Calculated properties

Compound, Case, Theory, Remark, Result
amorphous SiO2 with 4.1 OH per nm², "reaction CH3O3S* + H2O → MeSO3H + OH* at a full inhibitor layer of methanesulfonic acid (bound by MeSO3H + OH* → CH3SO3* + H2O; 3.4 per nm²), 1.45 nm² cell, gas at 10 Pa", transition-state theory on r2SCAN+rVV10, this method missed its lab check on layers' densities and losses; one patch of a glass that a learned potential made; the slab has a lower form, "Arrhenius activation energy at 250 °C, relative to the adsorbed state 0.81 eV; lg(A/s⁻¹) for the forward reaction of the adsorbed reactant, T = 250 °C 10.6; log k (base 10, k in s⁻¹) for the surface reaction from the adsorbed state at 250 °C 2.8; lg(k_rev/s⁻¹), T = 250 °C 6.4; Arrhenius activation energy for desorption of the gaseous product at 250 °C 0.69 eV; log10(A_des / s⁻¹) for the gaseous product at 250 °C 17.7"
amorphous HfO2 with 6.7 OH per nm², "reaction [C2H3O2]* + HfCp2Me2 → Me* + [C2H3O2]Hf(C5H5)2Me* (HfCp2Me2 = bis(cyclopentadienyl)dimethylhafnium) at a full inhibitor layer of acetic acid (bound by AcOH + OH* → C2H3O2* + H2O; 6.7 per nm²), 1.19 nm² cell, gas at 10 Pa", transition-state theory on ωB97M-V//r2SCAN+rVV10, "not checked against measurements; from a constrained structure, not a true saddle; one patch of a glass that a learned potential made; with estimated vibrations", "Arrhenius activation energy at 250 °C, relative to the adsorbed state 1.85 eV; log k (base 10, k in s⁻¹) for the surface reaction from the adsorbed state at 250 °C -6.6; lg(k_rev/s⁻¹), T = 250 °C 11.8; log10 of the one-way (forward) rate per site in s⁻¹ at 250 °C, with no reverse reaction -12.2"
amorphous TiO2 with 4.1×10¹⁴ OH/cm², "reaction O-H* + RuCpEt(CO)2 → O-Ru(C5H5)(CO)2* + C2H6 (RuCpEt(CO)2 = dicarbonyl(cyclopentadienyl)(ethyl)ruthenium), surface cell area 1.46 nm², p = 10 Pa", transition-state theory on r2SCAN+rVV10, this method missed its lab check on sticking probabilities; one patch of a glass that a learned potential made, "Arrhenius activation energy at 250 °C, relative to the adsorbed state 1.02 eV; lg(A/s⁻¹) for the forward reaction of the adsorbed reactant, T = 250 °C 12.5; log k (base 10, k in s⁻¹) for the surface reaction from the adsorbed state at 250 °C 2.8; lg(k_rev/s⁻¹), T = 250 °C -2.4; log10 of the reactive uptake coefficient at 250 °C -7.0"
clean Ru(0001) surface, "reaction Ru(C6H6)(chd) → C12H13Ru* + H* (by C-H scission; Ru(C6H6)(chd) = (benzene)(1,3-cyclohexadiene)ruthenium) at a full inhibitor layer of butanethiol (bound by BuSH → C4H9S* + ½ H2; 5.7 per nm²), less one molecule per cell,, surface cell area 1.57 nm², p = 10 Pa", transition-state theory on rev-vdW-DF2//r2SCAN+rVV10, not checked against measurements; an unconfirmed saddle; with estimated vibrations, "Arrhenius activation energy at 250 °C, relative to the adsorbed state 1.44 eV; log k (base 10, k in s⁻¹) for the surface reaction from the adsorbed state at 250 °C -1.1; lg(k_rev/s⁻¹), T = 250 °C 5.9; log10 of the reactive uptake coefficient at 250 °C -14.8"
amorphous Si3N4 with 4.3 NH2 and 4.3 NH per nm², "reaction N-H* + Hf(NMe2)4 → N-Hf(NMe2)3* + HNMe2 (Hf(NMe2)4 = tetrakis(dimethylamido)hafnium) at a full inhibitor layer of 1,2,4-triazole (bound by triazole + NH2* → C2H2N3* + NH3; 3.4 per nm²), less one molecule per cell,, 1.16 nm² cell, gas at 10 Pa", transition-state theory on HSE06-D3(BJ)//r2SCAN+rVV10, not checked against measurements; its edge-sharing tetrahedra may be unusually reactive; one patch of a glass that a learned potential made; the slab has a lower form; with estimated vibrations, "Arrhenius activation energy at 250 °C, relative to the adsorbed state 1.07 eV; log k (base 10, k in s⁻¹) for the surface reaction from the adsorbed state at 250 °C 2.8; lg(k_rev/s⁻¹), T = 250 °C 13.0; log10 of the reactive uptake coefficient at 250 °C -9.1"
clean Cu(111) surface, "reaction Ta(NMe2)5 → C10H29N5Ta* + H* (by C-H scission; Ta(NMe2)5 = pentakis(dimethylamido)tantalum), surface cell area 0.88 nm², p = 10 Pa", transition-state theory on rev-vdW-DF2//r2SCAN+rVV10, this method missed its lab check on sticking probabilities; crowded by its periodic images, "Arrhenius activation energy at 250 °C, relative to the adsorbed state 0.61 eV; log k (base 10, k in s⁻¹) for the surface reaction from the adsorbed state at 250 °C 6.9; lg(k_rev/s⁻¹), T = 250 °C 11.8; log10 of the reactive uptake coefficient at 250 °C -1.8"
bare W(110), "reaction AlMe2(OiPr) → AlC4H10O* + CH3* (AlMe2(OiPr) = isopropoxodimethylaluminium) at a full inhibitor layer of butanethiol (bound by BuSH → C4H9* + S* + ½ H2; 2.7 per nm²), less one molecule per cell,, 1.48 nm² cell, gas at 10 Pa", transition-state theory on optB88-vdW//r2SCAN+rVV10, not checked against measurements; with estimated vibrations, "Arrhenius activation energy at 250 °C, relative to the adsorbed state 0.31 eV; log k (base 10, k in s⁻¹) for the surface reaction from the adsorbed state at 250 °C 10.1; lg(k_rev/s⁻¹), T = 250 °C 10.3; log10 of the one-way (forward) rate per site in s⁻¹ at 250 °C, with no reverse reaction 4.3"
amorphous Al2O3 with 7.2×10¹⁴ OH/cm², "reaction [C4H9O3P]H* + MoOCl4 → [C4H9O3P]MoOCl3* + HCl at a full inhibitor layer of butylphosphonic acid (bound by BuPO3H2 + OH* → PC4H10O3* + H2O; 5.4 per nm²), surface cell area 1.11 nm², p = 10 Pa", transition-state theory on optB88-vdW//r2SCAN+rVV10, "not checked against measurements; from a constrained structure, not a true saddle; one patch of a glass that a learned potential made; the reference layer relaxed to a lower form; the slab has a lower form; the true top may be higher; with estimated vibrations", "Arrhenius activation energy at 400 °C, relative to the adsorbed state 1.24 eV; log k (base 10, k in s⁻¹) for the surface reaction from the adsorbed state at 400 °C 3.0; log10 of the reactive uptake coefficient at 400 °C -9.6"
amorphous WO3 with 4.1 OH per nm² (a model of tungsten's native oxide), "reaction Hacac → acac* + H* (by O-H scission; Hacac = acetylacetone (enol)), 1.46 nm² cell, gas at 10 Pa", transition-state theory on HSE06-D3(BJ)//r2SCAN+rVV10, "r2SCAN+rVV10 missed its lab check on sticking probabilities; from a constrained structure, not a true saddle; one patch of a glass that a learned potential made; with estimated vibrations", "Arrhenius activation energy at 250 °C, relative to the adsorbed state 0.82 eV; log k (base 10, k in s⁻¹) for the surface reaction from the adsorbed state at 250 °C 5.1; lg(k_rev/s⁻¹), T = 250 °C 4.1; log10 of the one-way (forward) rate per site in s⁻¹ at 250 °C, with no reverse reaction -0.3"
clean (100) surface of TiN, "reaction [C6H13S]* + Ru(tmm)(CO)3 → [C6H13S]Ru(tmm)(CO)2* + CO (Ru(tmm)(CO)3 = tricarbonyl(trimethylenemethane)ruthenium) at a full inhibitor layer of hexanethiol (bound by HexSH → C6H13S* + ½ H2; 5.6 per nm²), surface cell area 1.78 nm², p = 10 Pa", transition-state theory on r2SCAN+rVV10, "not checked against measurements; from a constrained structure, not a true saddle; its electronic state is in doubt; with estimated vibrations", "Arrhenius activation energy at 250 °C, relative to the adsorbed state 6.70 eV; lg(A/s⁻¹) for the forward reaction of the adsorbed reactant, T = 250 °C 11.3; log k (base 10, k in s⁻¹) for the surface reaction from the adsorbed state at 250 °C -53.2"